Sc2Se2Te [#71], ε_biax = +1% in the (100) plane | GW (G₀W₀@r2SCAN) | calculated band gap: 1.85 eV
GeS4Sb2 [#166] | optB86b-vdW | calculated band gap: 0.49 eV
TiV2Cr [P4/mmm] | PBEsol+SOC | calculated band gap: 0.00 eV
I4K2Te [#139] | RS-DDH | calculated band gap: 2.95 eV